DFT results

SevenNet-0 (machine-learned potential) run on Zr4GeAlC2 (space group P-6m2) (remark: without LO-TO splitting) finished: highest phonon wavenumber at q = 0 (without LO–TO splitting) = 487 cm⁻¹
GGA-PBE run on Ge7Si (space group P-43m, cubic), ε_biax = -1% in the (110) plane (remark: doubtful: the gap is so narrow that the bands may be crossed or inverted) finished: theoretical energy band gap = 0.13 eV
rVV10 run on Ge4SeSnTe4 (space group R3m, rhombohedral), ε_biax = +2.4% in the (0001) plane finished: energy difference ΔE with respect to the unstrained lattice = 7.846 meV/atom, mean in-plane stress σ_∥ (positive = tensile) = 1.748 GPa
PET-MAD-S 1.6+D3(BJ) (machine-learned potential) run on γ-InSe finished: lowest optical phonon frequency at Γ (imaginary shown as negative) = 36.40 cm⁻¹